CaPdCd2 in Cmcm
functional: GGA-PBEsol
resistivity of a square wire of width 8 nm at 300 K: 18.7 μΩ cm

cubic Sc₂CuGa in Fm3̄m
functional: r²SCAN
volume: 18 A^3/atom

triclinic NaNbI₂Cl₆ in P1̄
functional: optB86b-vdW
computed band-gap energy: 0.9 eV

Ba2B6O9(OH)4 in P21
functional: r²SCAN
ε(0): 8

tetragonal Hf₂PdH₂ in I4/mmm
functional: anisotropic Eliashberg theory in PBEsol
Tc obtained by solving the anisotropic Eliashberg equations: 5.0 K

monoclinic calcium silicon nitride (CaSiN₂) in Cc
functional: r2SCAN+rVV10
E_f: -1.5 eV atom⁻¹

shandite-type Ni3Pb2Se2 in R-3m
functional: r²SCAN
computed band-gap energy: 0.0 eV

cubic LiMg₂Ag in Fm3̄m, element: Ag
functional: PBEsol, harmonic
PBEsol rms displacement of Ag along one axis at 298 K: 0.113 Å